First-principles data

r²SCAN+U+rVV10 gives MoSeCl₃ in C2/c, monoclinic a bulk modulus divided by modulus of rigidity of 2.05, a compressional wave velocity of 2.78 km s⁻¹, a shear-wave speed cs of 1.51 km s⁻¹, a Debye-averaged speed of sound of 1.68 km s⁻¹, a ΘD of 172 K and a minimum lattice thermal conductivity of 0.38 W m-1 K-1.
r²SCAN+rVV10 predicts that Ba₄SnS₅ in I4, tetragonal has a bulk modulus divided by modulus of rigidity of 2.14, a compressional wave velocity of 4.01 km s⁻¹, a shear-wave speed cs of 2.15 km s⁻¹, a Debye-averaged speed of sound of 2.40 km s⁻¹, a ΘD of 227 K and a minimum lattice thermal conductivity of 0.47 W m-1 K-1.
r²SCAN predicts that Li2PbO3 in C2/c has a bulk modulus divided by modulus of rigidity of 1.75, a compressional wave velocity of 4.82 km s⁻¹, a shear-wave speed cs of 2.75 km s⁻¹, a Debye-averaged speed of sound of 3.05 km s⁻¹, a ΘD of 413 K and a minimum lattice thermal conductivity of 1.2 W m-1 K-1.
r²SCAN+U gives BaMn₂O₄ in P2₁/m, monoclinic a bulk modulus divided by modulus of rigidity of 2.42, a compressional wave velocity of 5.39 km s⁻¹, a shear-wave speed cs of 2.78 km s⁻¹, a Debye-averaged speed of sound of 3.11 km s⁻¹, a ΘD of 385 K and a minimum lattice thermal conductivity of 1.1 W m-1 K-1.